| Crystal | Case | Method | Remark | Bond dissociation energy at 0 K [eV] |
|---|---|---|---|---|
| O atom loss from gaseous SnOF2 to form SnF2 | - | CCSD(T)//ωB97X-D3(BJ) | not checked against measurements | 2.01 |
| gas-phase dissociation SiHMe(OEt)2 → SiH(OEt)2 + CH3 | - | ωB97M-V//ωB97X-D3(BJ) | not checked against measurements | 4.12 |
| H atom loss from gaseous SiH2Br2 to form SiHBr2 | - | r²SCAN-D4//ωB97X-D3(BJ) | not checked against measurements | 3.58 |
| the gas-phase dissociation IrI2 → IrI + I | - | ωB97M-V//ωB97X-D3(BJ) | not checked against measurements; includes a large, rough spin-orbit shift | 2.60 |
| H atom loss from gaseous SnH2Br to form SnHBr | - | ωB97M-V//ωB97X-D3(BJ) | not checked against measurements | 1.61 |
| Cl atom loss from gaseous TaF2Cl2 to form TaF2Cl | - | B2GP-PLYP-D3(BJ)//ωB97X-D3(BJ) | not checked against measurements | 4.23 |
| gas-phase dissociation phenol → Ph + OH | - | B2GP-PLYP-D3(BJ)//ωB97X-D3(BJ) | not checked against measurements | 4.71 |
| gas-phase dissociation Sn(NMe2) → Sn + NMe2 | - | ωB97M-V//ωB97X-D3(BJ) | not checked against measurements; an atom's spin-orbit lowering may be too small | 2.47 |
| the gas-phase dissociation BHCl → BCl + H | - | PBE0-D3(BJ)//ωB97X-D3(BJ) | not checked against measurements | 2.88 |
| gas-phase dissociation SnCl(NMe2) → SnCl + NMe2 | - | B2GP-PLYP-D3(BJ)//ωB97X-D3(BJ) | not checked against measurements | 2.87 |
| Br atom loss from gaseous SO2Br2 to form SO2Br | - | ωB97M-V//ωB97X-D3(BJ) | not checked against measurements | 1.75 |
| the gas-phase dissociation Ga(NMe2)2 → Ga(NMe2) + NMe2 | - | PBE0-D3(BJ)//ωB97X-D3(BJ) | not checked against measurements | 1.00 |
| gas-phase PH(NH2) fragmentation yielding PH and NH2 | - | PBE0-D3(BJ)//ωB97X-D3(BJ) | not checked against measurements; a structure keeps a stray imaginary mode | 3.29 |
| gas-phase dissociation OiPr → MeCHO + CH3 | parent molecule: isopropoxyl radical | PBE0-D3(BJ)//ωB97X-D3(BJ) | not checked against measurements | 0.40 |
| gas-phase dissociation InMe(O2CH) → InMe + O2CH | - | CCSD(T)//ωB97X-D3(BJ) | not checked against measurements | 3.08 |
| gas-phase dissociation AcOMe → CH3CO + OCH3 | parent molecule: methyl acetate | B2GP-PLYP-D3(BJ)//ωB97X-D3(BJ) | not checked against measurements | 4.18 |
| gas-phase dissociation MoO2(OMe) → MoO2 + OCH3 | - | PBE0-D3(BJ)//ωB97X-D3(BJ) | not checked against measurements | 4.28 |
| gas-phase dissociation Ti(NH2)(NMe2)2 → Ti(NMe2)2 + NH2 | - | B2GP-PLYP-D3(BJ)//ωB97X-D3(BJ) | not checked against measurements | 4.13 |
| gas-phase dissociation GeMeCl3 → GeMeCl2 + Cl | - | ωB97M-V//ωB97X-D3(BJ) | not checked against measurements | 4.02 |
| Br atom loss from gaseous SnF2Br to form SnF2 | - | ωB97M-V//ωB97X-D3(BJ) | not checked against measurements | 1.00 |
| the gas-phase dissociation MoCl(OEt) → Mo(OEt) + Cl | - | B2GP-PLYP-D3(BJ)//ωB97X-D3(BJ) | not checked against measurements | 4.38 |
| gas-phase dissociation Hf(NHMe)(OMe)3 → Hf(NHMe)(OMe)2 + OCH3 | - | B2GP-PLYP-D3(BJ)//ωB97X-D3(BJ) | not checked against measurements | 5.18 |
| vapor-phase N2H2 splitting into two neutral NH species | parent molecule: diazene | CCSD(T)//ωB97X-D3(BJ) | not checked against measurements | 5.17 |
| gas-phase dissociation GaMe2(nBu) → GaMe(nBu) + CH3 | - | B2GP-PLYP-D3(BJ)//ωB97X-D3(BJ) | not checked against measurements | 3.18 |
| H atom loss from gaseous TaHF4 to form TaF4 | - | r²SCAN-D4//ωB97X-D3(BJ) | not checked against measurements | 2.89 |
| the gas-phase dissociation WH2F3 → WHF3 + H | - | B2GP-PLYP-D3(BJ)//ωB97X-D3(BJ) | not checked against measurements | 2.10 |
| gas-phase dissociation Ga(EtCp) → Ga + EtCp | - | ωB97M-V//ωB97X-D3(BJ) | not checked against measurements | 3.51 |
| gas-phase dissociation pyrrolidine → NC4H8 + H | - | CCSD(T)//ωB97X-D3(BJ) | not checked against measurements | 3.87 |
| the gas-phase dissociation SiH2(OH) → SiH(OH) + H | - | PBE0-D3(BJ)//ωB97X-D3(BJ) | not checked against measurements | 2.45 |
| Br atom loss from gaseous SnBr4 to form SnBr3 | - | r²SCAN-D4//ωB97X-D3(BJ) | not checked against measurements | 2.89 |
| gas-phase dissociation NMe3 → NMe2 + CH3 | parent molecule: trimethylamine | ωB97M-V//ωB97X-D3(BJ) | not checked against measurements | 3.28 |
| gas-phase dissociation MoCl4(OtBu) → MoCl3(OtBu) + Cl | - | r²SCAN-D4//ωB97X-D3(BJ) | not checked against measurements | 2.60 |